We ran DD-r2SCANH on Gd2Si2O7 (C2/m) (at 20 GPa) and found that its max. atomic spin moment m_s is 6.928 μB.